Simulation summary

compound & system & theory & remark & vertical +2-to-+1 level measured from the valence band maximum of 4H-SiC [eV] & relaxation energy after the vertical transition from charge +2 to +1 [eV] & offset ΔQ of the potential energy minima in the configuration coordinate diagram, +2/+1 [amu^½ Å] \\
\hline
Si on C's site near the interface of nitrided SiO2 on the polar faces of 4H-SiC & 3.8 Å into the 4H-SiC from interface 1, the Si face, (0001), of 4H-SiC against nitrided SiO2, at a site bonded to 4 Si & HSE & one site in one model; one charge is only metastable; this method missed its lab check & 0.04 & 0.33 & 1.0 \\